Computed values

| Formula | Case | Functional | Remark | ⁶⁷Zn quadrupole coupling constant (C_Q) [MHz] |
|---|---|---|---|---|
| low-density a-InGaZnO4 (ρ = 4.75 g/cm³) | Zn atom (bonded to 4 O; 2.36 Å from the defect) at interstitial H (charge -1; as H on metal; nearest metals Ga at 1.6 Å, Zn at 2.4 Å, Ga at 3.3 Å, Zn at 3.4 Å and Zn at 3.5 Å) | HSE06 on r2SCAN geometries | such values missed their lab check; a learned potential made the glass; usually not the lowest form at this charge | -28.8 |